Calculated properties

CoSi2 (Fm-3m), free-standing 3.07 nm thick (111) film, 30 atomic layers, both faces Si-terminated and cut 0.77 Å above the next Co layer, with 8.2 F atoms/nm² adsorbed in an ordered layer on the top face; r2SCAN; z(F) − z(highest film atom) 1.60 Å; smallest F adatom–Si nearest-neighbour separation 1.60 Å
Cu (#225), freestanding 0.72-nm-thick (100)-oriented thin film, 4 atomic layers, with 7.8 F atoms/nm² adsorbed in an ordered layer on the top face; r2SCAN; z(F) − z(highest film atom) 1.41 Å; smallest F adatom–Cu nearest-neighbour separation 1.93 Å
NbAs (#109), freestanding 1.77-nm-thick (001)-oriented thin film, 12 atomic layers, unlike faces with the top one Nb-terminated, with 8.3 F atoms/nm² adsorbed in an ordered layer on the top face; r2SCAN; z(F) − z(highest film atom) 1.41 Å; smallest F adatom–Nb nearest-neighbour separation 2.24 Å
Ir (#225), freestanding 1.11-nm-thick (111)-oriented thin film, 5 atomic layers, with 7.8 F atoms/nm² adsorbed in an ordered layer on the top face; r2SCAN; z(F) − z(highest film atom) 1.93 Å; smallest F adatom–Ir nearest-neighbour separation 1.93 Å
MoSi2 (I4/mmm), free-standing 0.68 nm thick (110) film, 3 atomic layers, with 5.6 F atoms/nm² adsorbed in an ordered layer on the top face; r2SCAN; z(F) − z(highest film atom) 1.66 Å; smallest F adatom–Si nearest-neighbour separation 1.66 Å
CuAl2 (I4/mcm), free-standing 0.8 nm thick (100) film, 8 atomic layers, both faces Al-terminated and cut 1.09 Å above the next Al layer, with 3.5 F atoms/nm² adsorbed in an ordered layer on the top face; r2SCAN; z(F) − z(highest film atom) 1.61 Å; smallest F adatom–Al nearest-neighbour separation 1.67 Å
Rh (#225), freestanding 0.66-nm-thick (111)-oriented thin film, 3 atomic layers, with 8 F atoms/nm² adsorbed in an ordered layer on the top face; r2SCAN; z(F) − z(highest film atom) 1.60 Å; smallest F adatom–Rh nearest-neighbour separation 2.10 Å
Ru (#194), freestanding 0.7-nm-thick (10-10)-oriented thin film, 6 atomic layers, both faces Ru-terminated and cut 0.78 Å above the next layer, with 8.7 F atoms/nm² adsorbed in an ordered layer on the top face; r2SCAN (remark: magnetic here, unlike the bulk, perhaps spuriously); z(F) − z(highest film atom) 1.79 Å; smallest F adatom–Ru nearest-neighbour separation 1.87 Å
NiAl (#221), freestanding 0.72-nm-thick (100)-oriented thin film, 5 atomic layers, both faces Al-terminated, with 6.1 F atoms/nm² adsorbed in an ordered layer on the top face; r2SCAN; z(F) − z(highest film atom) 1.68 Å; smallest F adatom–Al nearest-neighbour separation 1.68 Å
CoAl (#221), freestanding 1.2-nm-thick (110)-oriented thin film, 6 atomic layers, with 8.9 F atoms/nm² adsorbed in an ordered layer on the top face; PBEsol; z(F) − z(highest film atom) 1.21 Å; smallest F adatom–Al nearest-neighbour separation 1.98 Å; smallest F adatom–Co nearest-neighbour separation 2.09 Å
Al3Sc (Pm-3m), free-standing 0.61 nm thick (100) film, 3 atomic layers, both faces Al-terminated, with 6 F atoms/nm² adsorbed in an ordered layer on the top face; r2SCAN; z(F) − z(highest film atom) 1.28 Å; smallest F adatom–Al nearest-neighbour separation 1.90 Å
WSi2 (#139), freestanding 0.68-nm-thick (110)-oriented thin film, 3 atomic layers, with 5.6 F atoms/nm² adsorbed in an ordered layer on the top face; r2SCAN (remark: magnetic here, unlike the bulk, perhaps spuriously); z(F) − z(highest film atom) 1.93 Å; smallest F adatom–W nearest-neighbour separation 1.93 Å
RuAl (Pm-3m), free-standing 0.63 nm thick (110) film, 3 atomic layers, with 7.9 F atoms/nm² adsorbed in an ordered layer on the top face; r2SCAN; z(F) − z(highest film atom) 1.28 Å; smallest F adatom–Al nearest-neighbour separation 1.97 Å